Calculated properties

crystal  system  method  remark  result
hydroxylated α-Al2O3(0001), with 15.3 bridging OH per nm²  reaction O-WF5* + H2O → O-WF4(OH)* + HF (co-reactant's ligand exchange; following O-H* + WF6 → O-WF5* + HF; the grafted W is bonded to one O of the surface), 1.37 nm² cell  transition-state theory on RPBE//r2SCAN+rVV10  r2SCAN+rVV10 missed its lab check on barriers  decadic logarithm of the rate of passage over the barrier (s⁻¹ per empty site) starting from gas at 1 Torr and 100 °C -10.6; decadic logarithm of the rate of passage over the barrier (s⁻¹ per empty site) starting from gas at 1 Torr and 200 °C -8.2; decadic logarithm of the rate of passage over the barrier (s⁻¹ per empty site) starting from gas at 1 Torr and 300 °C -6.6; decadic logarithm of the rate of passage over the barrier (s⁻¹ per empty site) starting from gas at 1 Torr and 400 °C -5.5; log10(k/s⁻¹) from the adsorbed state at 100 °C -3.3; log10(k/s⁻¹) from the adsorbed state at 200 °C -0.3
the product complex of the gas-phase protolysis Cu(P(CH3)3)Cp + HCl → Cu(P(CH3)3)Cl + CpH  singlet  ωB97X-D3(BJ)  -  hydrogen–carbon distance for the bond that the reaction forms 1.10 Å; Mayer bond order (MBO) of the H–C bond created during the reaction 0.91
V_O near the a-La2O3/a-SiO2 interface  z = 1.5 Å into a-La2O3 (z = 0 at interface 2), bonding neighbors: 4 La  DFT-HSE06  one site in one model; a nearby site is lower; a lower state of another sort isn't counted; not converged with the cell's size; a lower structure may be missing; this method missed its lab check; includes rebonding  vertical transition level relative to the a-La2O3 valence band maximum, q = +2 → +1 4.46 eV; E_rel (q: +2 → +1, after the vertical transition) 0.98 eV; vertical transition level relative to the a-La2O3 valence band maximum, q = +1 → +2 1.90 eV; E_rel (q: +1 → +2, after the vertical transition) 1.57 eV; ΔQ (+2/+1) 26.4 amu^½ Å
WO3(001) (monoclinic, clean surface)  ordered monolayer of the phosphonic acid C7H9O3P (R-PO(OH)2 → RPO3H* + H*, R = benzyl, H* on a surface anion), grafting density 3.69 molecules/nm², 2 per simulation cell  r2SCAN+rVV10 on rev-vdW-DF2 geometries  not checked against measurements; protons moved, so the layer isn't quite the equation's product  SAM formation energy per molecule vs the unfunctionalized surface and gas-phase precursor (negative if exothermic) -2.50 eV
In-Zn-O in the amorphous phase (In:Zn at. ratio 1:1)  O atom (bonded to 1 In and 3 Zn; 3.28 Å from the defect) at interstitial H (charge -1; as H on metal; nearest metals Zn at 1.7 Å, Zn at 1.7 Å, Zn at 2.1 Å, In at 3.4 Å and Zn at 3.5 Å)  DFT-r2SCAN  not checked against measurements; a learned potential made the glass; usually not the lowest form at this charge; includes a lasting rearrangement of the glass; without the cell's charged background, about 0.2 eV higher per unit of positive charge; with the core hole its sign may differ  initial-state O 1s core-level binding energy shift relative to the O average in the defect-free film 0.54 eV; initial-state contribution to the O 1s binding energy shift, referenced to the same atom with no defect present 0.20 eV
α-cristobalite SiO2(101) with 4.9 Q³ silanols/nm²  surface O atom (bonded to Si, and to Sb of the adsorbate; 0.4 Å below the adsorbate-free surface's top heavy atom) beside the adsorbed product of the step O-Sb(OEt)2* + Se(SiMe3)2 → O-Sb(OEt)(Se(SiMe3))* + SiMe3(OEt) (earlier: Sb(OEt)3 binds at O-H and loses OEt as EtOH), at a coverage of 0.61/nm²  r2SCAN on r2SCAN+rVV10 geometries  the product may have lower forms; less sure, as electrons probably drifted into a level that the hole pulls down  Bader charge of O with the core hole (hole charge included) -0.86 e
amorphous Ga-Zn oxide (Ga:Zn = 2:1)  O atom (bonded to 2 Ga and 1 Zn; 3.02 Å from the defect) at an O vacancy (charge 0; the missing O was bonded to 2 Ga and 1 Zn; nearest metals Zn at 1.3 Å, Ga at 1.6 Å, Ga at 2.8 Å, Ga at 3.2 Å and Ga at 3.5 Å)  DFT-r2SCAN  such values missed their lab check; a learned potential made the glass; includes a lasting rearrangement of the glass  ¹⁷O NMR quadrupolar coupling parameter C_Q 3.99 MHz; η_Q 0.42
non-crystalline In2O3  In atom (bonded to 6 O; to 5 O without the defect; 2.57 Å from the defect) at interstitial H (charge -1; as a hydroxyl; nearest metals In at 2.4 Å, In at 2.6 Å, In at 2.6 Å, In at 2.9 Å and In at 2.9 Å)  LAK on r2SCAN geometries  such values missed their lab check, which had only other elements; a learned potential made the glass; it may ionize in a larger cell; metals trap two of the electrons, and in HSE06 such forms are almost never as stable as charge +1; includes a lasting rearrangement of the glass  ¹¹⁵In quadrupolar coupling constant C_Q -136 MHz
In2O3 (Ia-3) with Tl on 1.56% of the In sites (4.8×10²⁰ cm⁻³)  periodic array of neutral dopants, site beside 6 O, at the undoped r2SCAN lattice, site symmetry 2, no spin-orbit coupling  LAK on r2SCAN geometries  not checked against measurements; another form is close in energy, and other methods may prefer it  v_doped/v_undoped (conduction band velocity, supercell folding corrected, at the filling level for one electron per dopant) 0.99; Bloch spectral weight of the unfolded CB where E_F would lie if each dopant donated one electron 97 %; contribution of thallium orbitals to the conduction band at the hypothetical Fermi surface for one electron per dopant 3.5 %; contribution of the replaced host atom to the conduction band before doping, at the Fermi level for one electron per dopant 0.9 %
AbbA CbA-stacked SnSSe/GaSe heterobilayer with SnSSe on top (Se-Sn-S from the bottom)  stacking listed bottom to top, anions in uppercase, layers strained to a common in-plane lattice constant  HSE06-D3(BJ) on r2SCAN+rVV10 geometries  not checked against measurements  Δφ (electrostatic potential in vacuum, above minus below) -335.5 mV
single Ru adatom on the Ta_0.75Ge_0.25 top layer of Ta(110)  -  r2SCAN+rVV10  this method missed its lab check on metal adatoms; the clean slab's structure differs between functionals; the added element's arrangement is assumed  atomic adsorption energy with respect to the isolated atom (negative means binding) -6.711 eV
gaseous Ru(PhEt)(chd)  name: (1,3-cyclohexadiene)(ethylbenzene)ruthenium  binary-encounter-Bethe (BEB) theory on G0W0 levels//ωB97X-D3(BJ)  not checked against measurements  σ_max (total electron-impact ionization) 45.2 Å²; electron energy at the ionization cross section maximum 70 eV